First-principles data

According to r2SCAN meta-GGA, Rh7Hf4Ge6 (space group Im-3m, No. 229) has a perceptual lightness L* of 78, an a* (CIELAB colour) of 2, a CIELAB yellow-blue coordinate b* of 0.00 and a C* of 2.
According to r2SCAN meta-GGA, Al16Co3La4 (space group P4/mmm, No. 123) has a perceptual lightness L* of 80, an a* (CIELAB colour) of -1, a CIELAB yellow-blue coordinate b* of 0.00 and a C* of 1.